Computed values

With MACE-MPA-0 (machine-learned potential), we obtain for Cd$_4$S$_3$Se in Pmm2 a volume of 27.2 Å³/atom.